Computed values

At the r2SCAN ΔSCF on r2SCAN+rVV10 geometries level, a surface Co atom (bonded to 9 Co, and to O of the adsorbate; 0.1 Å above the adsorbate-free surface's top heavy atom; one of 3 alike) beside the adsorbed product of the step MoO2Cl2 → MoO2Cl* + Cl* on adsorbate-free Co(0001) (at a coverage of 1.19/nm²) (remark: its lab check passed, but had no case like this; its calibration, in a metal, may not carry over; the product may have lower forms; about the mean of a spin-split line) shows an EB(Co 2p3/2) (EF = 0, calibrated to one experimental line) of 778.32 eV.